Simulation summary

formula	system	method	remark	result
V_O in an a-SiO$_{2}$ stack with W(110) electrodes on both sides and 1.8 excess O/nm²	1.7 Å from the outermost electrode layer at interface 1, site with 1 Si + 2 W nearest neighbours, areal density 8.8×10¹³ cm⁻²	r²SCAN	one site in one model	electrons donated by the defect to the electrode (Bader) 0.38; d$_{min}$(W–W) across the vacancy 2.65 Å
interstitial F in an amorphous Al$_{2}$O$_{3}$ stack with W(110) electrodes on both sides and 6.2 extra O per nm²	interface 1, 1.8 Å from the electrode's surface plane, 8.8×10¹³ /cm²	HSE06	one site in one model	electrons donated by the defect to the electrode (Bader) -0.61; Bader charge on F -0.83 e
interstitial O in a heterostructure of amorphous HfO$_{2}$ between Ti$_{3}$AlC(001) electrodes	interface 1, 1.2 Å from the electrode's surface plane, 7.2×10¹³ /cm²	r²SCAN	one site in one model	electrons donated by the defect to the electrode (Bader) -1.08; shortest interatomic distance from the O atom to a bonded neighbor, Al 1.85 Å; Bader charge on O -1.50 e
Ru on Hf's site in a stack of amorphous HfO2 between Ru(0001) electrodes	2.1 Å from the outermost electrode layer at interface 1, site with 5 O + 3 Ru nearest neighbours, areal density 10.5×10¹³ cm⁻²	HSE06	one site in one model; includes another atom's leaving its site; includes a false magnetism of the electrode	electrons donated by the defect to the electrode (Bader) -1.12; Bader charge on Ru 0.78 e
vacant O site in a stack of non-crystalline Ta$_{2}$O$_{5}$ between TiN(001) contacts with 5.2×10¹⁴ more O atoms per cm²	2.0 Å from the outermost electrode layer at interface 1, site with 1 Ta + 1 Ti nearest neighbours, areal density 8.6×10¹³ cm⁻²	GGA-PBEsol	one site in one model	electrons donated by the defect to the electrode (Bader) 0.72
interstitial B in an amorphous SiO$_{2}$ stack with Ru(0001) electrodes on both sides and 1.1 extra O per nm²	interface 1, 1.4 Å from the electrode's surface plane, 10.5×10¹³ /cm²	HSE06	one site in one model; run without spin	electrons donated by the defect to the electrode (Bader) 0.60; Bader charge on B 0.88 e
Al site occupied by La in a stack of amorphous Al$_{2}$O$_{3}$ between two Mo(110) contacts with an extra 6.2 O per nm²	z = 2.4 Å from the electrode's outer plane, interface 1, 5 O coordination, 8.9×10¹³ cm⁻²	HSE06	one site in one model	electrons donated by the defect to the electrode (Bader) 0.04; Bader charge on La 2.03 e
interstitial O in a TiN(001)/m-ZrO$_{2}$(010)/TiN(001) stack with an excess of 5.5 O per nm²	in ZrO$_{2}$ (monoclinic), d = 4.3 Å from the outer electrode plane at interface 1, 9.2x10^13 cm^-2	HSE06	one site in one model; the defect moves or rebonds away from this site	electrons donated by the defect to the electrode (Bader) -1.01; shortest interatomic distance from the O atom to a bonded neighbor, Zr 2.07 Å; Bader charge on O -1.35 e
Al on Hf's site in a stack of monoclinic HfO2(010) between W(110) electrodes with 5.6 more O per nm²	3.0 Å from the electrode's outer plane at interface 1, in the monoclinic HfO2, at a site bonded to 6 O, 9.4×10¹³ per cm²	HSE06	one site in one model	electrons donated by the defect to the electrode (Bader) -0.43; Bader charge on Al 2.59 e
interstitial F in a stack of orthorhombic Hf0.5Zr0.5O2 between TiN(111) electrodes with 5.6 more O per nm²	interface 1, 2.4 Å from the electrode's surface plane, 6.3×10¹³ /cm²	HSE06	one site in one model; run without spin	electrons donated by the defect to the electrode (Bader) -0.39; Bader charge on F -0.82 e
N on O's site in a stack of amorphous SiO2 between Mo(110) electrodes with 1.8 more O per nm²	1.5 Å from the electrode's outer plane at interface 1, at a site bonded to 2 Mo + 1 Si, 8.9×10¹³ per cm²	GGA-PBEsol	one site in one model	electrons donated by the defect to the electrode (Bader) -0.32; Bader charge on N -1.73 e
interstitial-type H defect in an electrode/dielectric/electrode stack of Pt(111) and amorphous HfO$_{2}$	8.9 Å from the electrode's outer plane at interface 1, in the amorphous HfO$_{2}$, 9.9×10¹³ per cm²	r²SCAN	one site in one model	electrons donated by the defect to the electrode (Bader) 0.44; Bader charge on H 0.58 e; shortest interatomic distance from the H atom to a bonded neighbor, O 0.970 Å
Al on Hf's site in a stack of amorphous HfO$_{2}$ between TaN(001) electrodes	in the a-HfO$_{2}$ dielectric, 8.9 Å from the terminating plane of the electrode at interface 2, first shell of 6 O, density per area 8.0×10¹³ cm⁻²	r²SCAN	one site in one model; the defect moves or rebonds away from this site	electrons donated by the defect to the electrode (Bader) -0.06; Bader charge on Al 2.58 e; shortest interatomic distance from the Al atom to a bonded neighbor, O 1.82 Å
N on O's site in a stack of amorphous HfO2 and amorphous SiO2 between TiN(001) electrodes with 1.7 more O per nm²	site 2.1 Å from the electrode's outer plane (interface 2, amorphous SiO$_{2}$), 1 Si + 1 Ti neighbours, 8.6×10¹³ /cm²	GGA-PBEsol	one site in one model	electrons donated by the defect to the electrode (Bader) -0.19; Bader charge on N -1.60 e
interstitial nitrogen in an amorphous HfO$_{2}$ stack between TiN(001) electrodes, enriched by 5.2 O per nm²	interface 1, 1.2 Å from the electrode's surface plane, 8.6×10¹³ /cm²	LAK	one site in one model; includes another atom's leaving its site	electrons donated by the defect to the electrode (Bader) -1.29; Bader charge on N -0.95 e
O vacancy in a stack of orthorhombic Hf0.5Zr0.5O2 between W(001) electrodes with 6.0 more O per nm²	2.1 Å from the outermost electrode layer at interface 1, site with 1 W + 2 Zr nearest neighbours, areal density 7.5×10¹³ cm⁻²	r²SCAN	one site in one model	electrons donated by the defect to the electrode (Bader) 0.90; minimum distance across the vacancy between its Zr and W neighbors 3.77 Å